Calculated properties

- WAg (Pmma): DFT (r2SCAN) lattice constant a 4.605 Å, lattice constant b 2.720 Å, lattice constant c 5.232 Å, density 14.79 g/cm³, mean distance to the nearest neighbour 2.690 Å
- BaSnSe2Te (R3m): r2SCAN+rVV10 (remark: doubtful: it includes the strain energy of another functional's geometry) formation energy -0.83 eV/atom
- CrBC (R-3m): rev-vdW-DF2 volume 7.7 Å³/atom
- Li2CaGeO4 (I-42m): PW91 mean electron effective mass 0.48 m_e
- Pt4SiGe3 (Pm), +2% biaxial strain in the (001) plane: optB88-vdW density of states within about 0.2 eV of the Fermi level 0.276 states/eV per atom, energy relative to the unstrained cell 7.505 meV/atom, mean in-plane stress, positive in tension 3.424 GPa
- alpha-MoSi2 (I4/mmm): WC bulk modulus 211 GPa; vs experiment: bulk modulus = 191.8 GPa (tetragonal, about 95% dense, 5.991 g/cc)
- Th2Zn (I4/mcm): DFT (PBEsol) lowest optical phonon at the zone centre (negative if imaginary) 46.63 cm⁻¹
- PdCd3 (Pm-3m): DFT (PBEsol) density 10.19 g/cm³, mean distance to the nearest neighbour 2.946 Å, lattice constant a 4.166 Å, mean distance from the Pd site to its 12 nearest neighbours 2.946 Å
- B2 PdAl (Pm-3m), -0.5% biaxial strain in the (110) plane: MEAM (force field) lowest optical phonon at the zone centre (negative if imaginary) 254.8 cm⁻¹
- YLuV2O8 (I-4m2), +3% biaxial strain in the (001) plane: DFT (PBE) strain normal to the (001) plane -1.485 %
- In2PAs (Ima2): hybrid DFT (HSE06) (remark: doubtful: it includes the strain energy of another functional's geometry) energy relative to the R3m order -0.625 meV/atom
- Al, +2% biaxial strain in the (001) plane: DFT (PBE) (remark: doubtful) energy relative to the unstrained cell 7.328 meV/atom
- AgScSe2 (I41/amd), -1% uniaxial strain along [110]: DFT (PBE) mean transverse strain 0.503 %
- Sc2InAlN4 (I-4m2), +0.8% biaxial strain in the (100) plane: GW (G0W0 from PBEsol) calculated smallest direct gap 2.823 eV
- HfZr6CN6 (Cm), -0.75% biaxial strain in the (100) plane: PET-MAD-S 1.6 (machine-learned potential) volume 12.1 Å³/atom
- Hf2Ta3NbC6 (Pm), -3% biaxial strain in the (001) plane: DFT (r2SCAN) longest distance from Nb to its first shell of neighbours 2.226 Å, strain normal to the (001) plane 1.950 %